Simulation summary

* P2 adsorbed on Ru(10-15): rev-vdW-DF2 (remark: some starts fell apart, so it may be short-lived) shortest bond from adsorbate P to surface Ru 2.33 Å, P-P bond length within the adsorbate 2.31 Å